{"compound": "tetragonal Sm2Ti2O5S2", "space_group": "I4/mmm, No. 139", "system": "titanium antisite on the samarium site", "method": "r²SCAN with HSE06 band edges", "remark": "further charges may be stable; 4f levels left out", "donor ionization energy (+/0) [eV]": 0.36}
{"compound": "orthorhombic Y5Ir2Te2", "space_group": "Cmce, No. 64", "system": "193Ir Mössbauer spectrum", "method": "r²SCAN+rVV10", "Ir quadrupole splitting [mm/s]": 2.05, "electric field gradient (EFG) Vzz at iridium nuclei [×10²¹ V/m²]": 13.1, "Ir quadrupolar asymmetry parameter ηQ": 0.32}